Ba5Nb2O9(O2) (space group C2/c) by r2SCAN+rVV10 -> elastic shear modulus 42 GPa, elastic modulus 109 GPa
Pd12ZnBi3 (space group P4/mmm) by r2SCAN -> theoretical band gap 0.00 eV
Fe4Ga (space group I4/m), (121) surface plane by RPBE -> RPBE-calculated oxygen adsorption energy ΔE_O* -0.68 eV, RPBE-calculated carbon adsorption energy ΔE_C* 1.57 eV, carbon adsorption energy minus oxygen adsorption energy calculated with the RPBE functional 2.248 eV
LaMoO4 (space group I4_1/a) by PBEsol -> volume 13.9 Å3/atom